non-crystalline InGaZnO4, O atom (bonded to 2 In, 1 Ga and 1 Zn; 2.82 Å from the defect) at interstitial H (charge -1; as a hydroxyl; nearest metals Zn at 2.2 Å, Zn at 2.3 Å, Ga at 2.4 Å, In at 2.7 Å and In at 3.0 Å) | LAK on r2SCAN geometries (remark: such values missed their lab check; a learned potential made the glass; it may ionize in a larger cell; metals trap two of the electrons, and in HSE06 such forms are almost never as stable as charge +1; includes a lasting rearrangement of the glass) | C_Q(¹⁷O) 3.39 MHz